Computed values

compound & symmetry & functional & remark & result \\
\hline
Ba3Cu2O5 & Immm, No. 71 & Boltzmann equation in the hybrid HSE06 & without scattering by spins & ratio of maximum to minimum directional lattice thermal conductivity at room temperature from the Boltzmann transport equation with HSE06 1.42; lowest principal lattice thermal conductivity (LTC) at room temperature from an HSE06 phonon BTE calculation 3.74 W/mK; directionally averaged HSE06 κ_L at room temperature 4.47 W/mK \\
Cd2HgS3 & Cc, No. 9 & Boltzmann equation in the hybrid HSE06 & - & ratio of maximum to minimum directional lattice thermal conductivity at room temperature from the Boltzmann transport equation with HSE06 1.12; lowest principal lattice thermal conductivity (LTC) at room temperature from an HSE06 phonon BTE calculation 2.12 W/mK; average phonon linewidth-to-frequency ratio at room temperature from the Boltzmann transport equation with HSE06 2.04 %; directionally averaged HSE06 κ_L at room temperature 2.26 W/mK \\
CaO6Si2V & C2/c, No. 15 & Boltzmann equation in the hybrid HSE06 & without scattering by spins & ratio of maximum to minimum directional lattice thermal conductivity at room temperature from the Boltzmann transport equation with HSE06 1.81; lowest principal lattice thermal conductivity (LTC) at room temperature from an HSE06 phonon BTE calculation 5.56 W/mK; directionally averaged HSE06 κ_L at room temperature 7.08 W/mK \\
Y6C2O2N & C2/m & Boltzmann equation in the hybrid HSE06 & without scattering by electrons; metallic, and in good metals electrons carry most of the heat; the lattice part leaves out scattering by electrons, so may be too high & ratio of maximum to minimum directional lattice thermal conductivity at room temperature from the Boltzmann transport equation with HSE06 1.38; lowest principal lattice thermal conductivity (LTC) at room temperature from an HSE06 phonon BTE calculation 6.20 W/mK; directionally averaged HSE06 κ_L at room temperature 7.65 W/mK \\
MgZn2Te3 & Cc & Boltzmann equation in the hybrid HSE06 & - & ratio of maximum to minimum directional lattice thermal conductivity at room temperature from the Boltzmann transport equation with HSE06 1.10; lowest principal lattice thermal conductivity (LTC) at room temperature from an HSE06 phonon BTE calculation 11.61 W/mK; average phonon linewidth-to-frequency ratio at room temperature from the Boltzmann transport equation with HSE06 0.99 %; directionally averaged HSE06 κ_L at room temperature 12.03 W/mK \\
murdochite-type Ni6MnO8 & Fm-3m & Boltzmann equation in the hybrid HSE06 & without scattering by spins & ratio of maximum to minimum directional lattice thermal conductivity at room temperature from the Boltzmann transport equation with HSE06 1.00; lowest principal lattice thermal conductivity (LTC) at room temperature from an HSE06 phonon BTE calculation 14.75 W/mK; directionally averaged HSE06 κ_L at room temperature 14.8 W/mK \\
double perovskite LiO6OsSm2 & - & Boltzmann equation in the hybrid HSE06 & without scattering by spins & ratio of maximum to minimum directional lattice thermal conductivity at room temperature from the Boltzmann transport equation with HSE06 1.11; HSE06 lattice thermal conductivity along the least conductive direction at room temperature 3.03 W/mK; average lattice thermal conductivity at room temperature from the Boltzmann transport equation (HSE06) 3.15 W/mK \\
O6TaV2 & P1, No. 1 & Boltzmann equation in the hybrid HSE06 & without scattering by spins & ratio of maximum to minimum directional lattice thermal conductivity at room temperature from the Boltzmann transport equation with HSE06 1.28; lowest principal lattice thermal conductivity (LTC) at room temperature from an HSE06 phonon BTE calculation 8.86 W/mK; directionally averaged HSE06 κ_L at room temperature 10.2 W/mK \\